Simulation summary

With r²SCAN+SOC, we obtain for a neutral In interstitial in In2Ga2S3Te (space group Pm) (32-atom cell, from the pure elements) a defect formation enthalpy ΔHf of 1.88 eV. Calculations on K2AlGaSe4 (space group C2, No. 5) with DFT-r2SCAN yield a calculated Eg of 3.11 eV. With DFT (LDA), we obtain for a neutral Mn vacancy (site 2 of 2) in MgMn2P2O8F2 (space group P-1) (30-atom cell) a total spin moment per cell of 3 μB and a largest local spin magnetic moment μ_spin of 3.710 μB. With DFT-r2SCAN, we obtain for a substitutional Li impurity at the Mg site (Li_{Mg}) in MgAg2Zn (space group Fm-3m, No. 225) (1 of 8 replaced) a cell length a of 6.404 Å, an average distance from the impurity site to the 8 nearest atoms of 2.717 Å and a relative change in mean atomic volume of -0.786 %.